formula & symmetry & case & theory & remark & result \\
\hline
Mn₂Ge₃O₈ & C2/m, no. 12 & temperature: 300 & hybrid DFT (HSE06) & without scattering by spins & largest eigenvalue of the κ_l tensor at 300 K (HSE06 + BTE) 13.55 W/m·K; directionally averaged lattice thermal conductivity κ_L of the isotopically pure crystal at 300 K from the HSE06 phonon BTE 10.84 W/m·K; κ_ph(300 K) along a from HSE06 Boltzmann transport calculations 9.15 W/m·K; b-axis lattice thermal conductivity at 300 K (HSE06, phonon BTE) 10.67 W/m·K; c-axis κ_l at T = 300 K obtained by solving the BTE at the HSE06 level 13.44 W/m·K \\
Tl₂CuP & R3m, no. 160 & - & optB86b-vdW & - & mass density 8.58 g/cm3; electronic DOS g(E_F) 0.26 per eV per atom \\
Pt₇MgGe₂ (118) surface & I4/mmm, no. 139 & - & DFT (r2SCAN) & - & surface energy γ 1.45 J m⁻² \\
La3InTe6 & Cmc21 & - & Boltzmann equation in r2SCAN+rVV10 & - & fractional contribution of intermode tunnelling to κ_ph at T = 300 K from the phonon Boltzmann equation in r2SCAN 7.65 %; ratio of maximum to minimum directional lattice thermal conductivity at 300 K from the Boltzmann transport equation with the r2SCAN functional 1.19; lattice thermal conductivity along the least conductive direction at 300 K (BTE, r2SCAN) 1.36 W/m·K; ⟨Γ/ω⟩ (phonon BTE, r2SCAN, 300 K) 1.38 %; BTE-calculated mean phonon thermal conductivity κ_ph at 300 K using the r²SCAN functional 1.50 W/m·K \\